Mg6HfO8 [Fm-3m, #225] / DFT (r2SCAN) / rms displacement along one axis at 298 K (Mg) 0.074 Å / rms displacement along one axis at 298 K (Hf) 0.054 Å / rms displacement along one axis at 298 K (O) 0.068 Å
Sc2In [P63/mmc] / DFT (r2SCAN) / rms displacement along one axis at 298 K (Sc) 0.100 Å / rms displacement along one axis at 298 K (In) 0.091 Å
AlNbO4 [C2/m, #12] / DFT (r2SCAN) / rms displacement along one axis at 298 K (Al) 0.069 Å / rms displacement along one axis at 298 K (Nb) 0.059 Å / rms displacement along one axis at 298 K (O) 0.080 Å
CoInTiS3 [P21/m, #11] / r²SCAN+rVV10 / rms displacement along one axis at 298 K (Co) 0.109 Å / rms displacement along one axis at 298 K (In) 0.184 Å / rms displacement along one axis at 298 K (Ti) 0.097 Å / rms displacement along one axis at 298 K (S) 0.104 Å
Ca6Se5 [C2/m, #12] / r²SCAN+rVV10 / rms displacement along one axis at 298 K (Ca) 0.102 Å / rms displacement along one axis at 298 K (Se) 0.094 Å
Sr2PdSn2O8 [C2/m, #12] / DFT (r2SCAN) / rms displacement along one axis at 298 K (Sr) 0.082 Å / rms displacement along one axis at 298 K (Pd) 0.061 Å / rms displacement along one axis at 298 K (Sn) 0.067 Å / rms displacement along one axis at 298 K (O) 0.083 Å
YMnGaO5 [Pbam, #55] / r²SCAN+U / rms displacement along one axis at 298 K (Y) 0.060 Å / rms displacement along one axis at 298 K (Mn) 0.053 Å / rms displacement along one axis at 298 K (Ga) 0.058 Å / rms displacement along one axis at 298 K (O) 0.070 Å
YMg2 Laves phase / DFT (r2SCAN) / rms displacement along one axis at 298 K (Y) 0.111 Å / rms displacement along one axis at 298 K (Mg) 0.110 Å
LiCo2O4 [P2/m, #10] / r²SCAN+U / rms displacement along one axis at 298 K (Li) 0.151 Å / rms displacement along one axis at 298 K (Co) 0.060 Å / rms displacement along one axis at 298 K (O) 0.071 Å
MgMo2O2(PO4)2 [P-1] / r²SCAN+U / rms displacement along one axis at 298 K (Mg) 0.078 Å / rms displacement along one axis at 298 K (Mo) 0.061 Å / rms displacement along one axis at 298 K (P) 0.062 Å / rms displacement along one axis at 298 K (O) 0.087 Å
Ba3AlP3 [Cmce, #64] / r²SCAN+rVV10 / rms displacement along one axis at 298 K (Ba) 0.113 Å / rms displacement along one axis at 298 K (Al) 0.099 Å / rms displacement along one axis at 298 K (P) 0.111 Å
Zr2N2Se [P63/mmc, #194] / DFT (r2SCAN) / rms displacement along one axis at 298 K (Zr) 0.059 Å / rms displacement along one axis at 298 K (N) 0.069 Å / rms displacement along one axis at 298 K (Se) 0.068 Å
zircon-type ScAsO4 [I41/amd, #141] / DFT (r2SCAN) / rms displacement along one axis at 298 K (Sc) 0.066 Å / rms displacement along one axis at 298 K (As) 0.059 Å / rms displacement along one axis at 298 K (O) 0.086 Å
ZrTe3 [P21/m, #11] / r²SCAN+rVV10 / rms displacement along one axis at 298 K (Zr) 0.087 Å / rms displacement along one axis at 298 K (Te) 0.100 Å
BaSrMgTe3 [Pnma, #62] / r²SCAN+rVV10 / rms displacement along one axis at 298 K (Ba) 0.116 Å / rms displacement along one axis at 298 K (Sr) 0.128 Å / rms displacement along one axis at 298 K (Mg) 0.120 Å / rms displacement along one axis at 298 K (Te) 0.115 Å
BaSr2Mn2Si4O14 [C2, #5] / r²SCAN+U / rms displacement along one axis at 298 K (Ba) 0.085 Å / rms displacement along one axis at 298 K (Sr) 0.080 Å / rms displacement along one axis at 298 K (Mn) 0.071 Å / rms displacement along one axis at 298 K (Si) 0.069 Å / rms displacement along one axis at 298 K (O) 0.088 Å
Na3VF6 [P21/c, #14] / r²SCAN+U / rms displacement along one axis at 298 K (Na) 0.129 Å / rms displacement along one axis at 298 K (V) 0.087 Å / rms displacement along one axis at 298 K (F) 0.130 Å
SrGd2O4 [Fd-3m, #227] / DFT (r2SCAN) / rms displacement along one axis at 298 K (Sr) 0.083 Å / rms displacement along one axis at 298 K (Gd) 0.073 Å / rms displacement along one axis at 298 K (O) 0.086 Å
AgGa5Se8 [C2] / DFT (r2SCAN) / rms displacement along one axis at 298 K (Ag) 0.152 Å / rms displacement along one axis at 298 K (Ga) 0.109 Å / rms displacement along one axis at 298 K (Se) 0.109 Å
SrLaAuTe3 [Pnma] / r²SCAN+rVV10 / rms displacement along one axis at 298 K (Sr) 0.131 Å / rms displacement along one axis at 298 K (La) 0.106 Å / rms displacement along one axis at 298 K (Au) 0.176 Å / rms displacement along one axis at 298 K (Te) 0.114 Å
BaPd [Cmcm] / DFT (r2SCAN) / rms displacement along one axis at 298 K (Ba) 0.126 Å / rms displacement along one axis at 298 K (Pd) 0.144 Å
MgGeTeO6 [P-31c] / DFT (r2SCAN) / rms displacement along one axis at 298 K (Mg) 0.079 Å / rms displacement along one axis at 298 K (Ge) 0.059 Å / rms displacement along one axis at 298 K (Te) 0.054 Å / rms displacement along one axis at 298 K (O) 0.070 Å
monoclinic Na3YCl6 [P21/c, #14] / r²SCAN+rVV10 / rms displacement along one axis at 298 K (Na) 0.191 Å / rms displacement along one axis at 298 K (Y) 0.125 Å / rms displacement along one axis at 298 K (Cl) 0.170 Å
Mg2Al4Si5O18 [Cccm, #66] / DFT (r2SCAN) / rms displacement along one axis at 298 K (Mg) 0.076 Å / rms displacement along one axis at 298 K (Al) 0.070 Å / rms displacement along one axis at 298 K (Si) 0.065 Å / rms displacement along one axis at 298 K (O) 0.091 Å